Computed values

triclinic Mo2SeTe3 in No. 1 / M05-2X / theoretical widest band gap in the vicinity of the Fermi level: 3.260 eV / theoretical HOMO-LUMO gap: 3.260 eV
Sb8Se3 in C2/m / LDA / mean density of states in a window of roughly ±0.4 eV centred on EF: 0.177 states/eV per atom
hexagonal Ti6Bi2P in No. 189 / MACE-MPA-0 (machine-learned potential) / min. optical phonon freq. at Γ (imag. as negative): 81.93 1/cm
monoclinic Al5P2As2Sb in No. 8 / SCAN / orientationally averaged effective hole mass (harmonic average): 0.357 mₑ
(010)-oriented monoclinic Ca2GaGeAs surface in No. 11, thickness t = 8.3 Å / HSE12 / ionisation energy: 3.97 eV
monoclinic Fe5Co3Ni2 in No. 12 / r2SCAN / mean atomic volume: 11.4 Å3/atom
rhombohedral Ti2Hf2MoC5 in No. 166, substitutional Zr impurity at the Hf site, 1 of 8 replaced / PET-MAD-S 1.6 (machine-learned potential) / substitution energy: 0.14 eV
(100)-oriented perovskite manganese metatitanate surface, thickness t = 10.6 Å / r2SCAN (remark: not the ground state) / maximum local spin moment: 4.489 μ_B
monoclinic CsRbK2Pt2Te4 in No. 5 / AM05 / mean atomic volume: 34.8 Å3/atom
pyrite-type SiN2, substitutional Cd impurity at the Si site, 1 of 16 replaced / HSE06 / theoretical widest band gap in the vicinity of the Fermi level: 4.699 eV / theoretical HOMO-LUMO gap: 1.028 eV / M_tot per cell: 2 μ_B / maximum local spin moment: 0.258 μ_B
MgRh2Si in Cmcm, (001) surface, 17.5 Å film / r2SCAN / work function Φ: 3.94 eV
ReGa3 in P42/mnm, (100) surface, 16.2 Å film / PBEsol / specific surface energy: 1.85 J/m²